First-principles data

compound  symmetry  system  method  result
K2NiC2O6  Fdd2  -  PBE+U  lattice constant a 11.72 Å; lattice constant b 17.26 Å; lattice constant c 6.787 Å
rhombohedral Mn6 Mo1 O12  R3̄  -  PBE+U  lattice constant a 9.270 Å; lattice constant c 8.268 Å
orthorhombic Al1 Ga1 O3  Pmn2₁  -0.5% isotropic strain within the (001) plane  GGA-PBEsol  lattice constant a 3.045 Å; lattice constant b 4.666 Å; lattice constant c 9.863 Å; density 3.429 g/cm³; mean distance to the nearest neighbour 1.742 Å; shortest distance from Al to its first shell of neighbours 1.682 Å
orthorhombic Ge1 Si1  Amm2  +1.2% isotropic strain within the (100) plane  GGA-PBE  lattice constant a 3.952 Å; lattice constant b 8.029 Å; lattice constant c 11.35 Å; density 3.714 g/cm³; mean distance to the nearest neighbour 2.423 Å; shortest distance from Si to its first shell of neighbours 2.397 Å
orthorhombic Ge1 Hf1 Si1  Fdd2  at 1.5 GPa  GGA-PBE  lattice constant a 5.137 Å; lattice constant b 9.021 Å; lattice constant c 8.760 Å; density 9.137 g/cm³; mean distance to the nearest neighbour 2.678 Å; mean distance from the Hf site to its 10 nearest neighbours 2.852 Å
tetragonal Au4 K1 La1 O8  I4̄  -1% isotropic strain within the (001) plane  GGA-PBEsol  lattice constant a 6.148 Å; lattice constant c 10.24 Å; density 9.384 g/cm³; mean distance to the nearest neighbour 2.084 Å; shortest distance from O to its first shell of neighbours 1.999 Å; longest distance from O to its first shell of neighbours 2.010 Å
orthorhombic Pt1 Si4 Ti1  Amm2  -  GGA-PBEsol  lattice constant a 4.232 Å; lattice constant b 3.413 Å; lattice constant c 11.71 Å; density 6.974 g/cm³; mean distance to the nearest neighbour 2.570 Å
tetragonal Al1 As3 Ga2  I4̄m2  +1% isotropic strain within the (001) plane  GGA-PBE  lattice constant a 4.107 Å; lattice constant c 17.03 Å; density 4.522 g/cm³; mean distance to the nearest neighbour 2.494 Å; shortest distance from As to its first shell of neighbours 2.489 Å; longest distance from As to its first shell of neighbours 2.502 Å
tetragonal Al4 Co1 Mn1 Ni4  P4mm  +1% isotropic strain within the (001) plane  GGA-PBE  lattice constant a 2.927 Å; lattice constant c 14.20 Å; density 6.233 g/cm³; mean distance to the nearest neighbour 2.500 Å; shortest distance from Mn to its first shell of neighbours 2.486 Å; longest distance from Mn to its first shell of neighbours 2.927 Å
Ti7CN6  R-3m  -2.4% uniaxial strain along [1-100]  r²SCAN  lattice constant a 2.952 Å; lattice constant c 51.80 Å; density 5.414 g/cm³; mean distance to the nearest neighbour 2.093 Å; shortest distance from C to its first shell of neighbours 2.098 Å; longest distance from C to its first shell of neighbours 2.119 Å
rhombohedral S1 Sb2 Te2  R3m  -  PBE+D3(BJ)  lattice constant a 4.144 Å; lattice constant c 28.68 Å; density 6.199 g/cm³; mean distance to the nearest neighbour 2.899 Å; shortest distance from Sb to its first shell of neighbours 2.731 Å; longest distance from Sb to its first shell of neighbours 3.186 Å
Mo2RuCuAl8  Pmm2  -1% biaxial strain in the (001) plane  r²SCAN  lattice constant a 2.754 Å; lattice constant b 4.332 Å; lattice constant c 17.53 Å; density 4.546 g/cm³; mean distance to the nearest neighbour 2.553 Å; shortest distance from Ru to its first shell of neighbours 2.491 Å
orthorhombic O6 Si2 Ti1  C222  +3% isotropic strain within the (001) plane  GGA-PBE  lattice constant a 5.356 Å; lattice constant b 9.799 Å; lattice constant c 5.648 Å; density 2.241 g/cm³; mean distance to the nearest neighbour 1.666 Å; shortest distance from Si to its first shell of neighbours 1.644 Å
trigonal Cd1 S2 Zn1  P3m1  -  GGA-PBEsol  lattice constant a 3.940 Å; lattice constant c 6.535 Å; density 4.573 g/cm³; mean distance to the nearest neighbour 2.374 Å
tetragonal Co1 Fe2 Ni1  P4mm  +3% [110] uniaxial strain  GGA-PBEsol  lattice constant a 2.931 Å; lattice constant c 15.55 Å; density 8.559 g/cm³; mean distance to the nearest neighbour 2.416 Å; shortest distance from Fe to its first shell of neighbours 2.403 Å; longest distance from Fe to its first shell of neighbours 2.931 Å
tetragonal C1 Si6 Sn1  P4̄2m  -0.5% isotropic strain within the (001) plane  GGA-PBE  lattice constant a 5.351 Å; lattice constant c 5.277 Å; density 3.288 g/cm³; mean distance to the nearest neighbour 2.171 Å; shortest distance from Si to its first shell of neighbours 2.023 Å; longest distance from Si to its first shell of neighbours 2.373 Å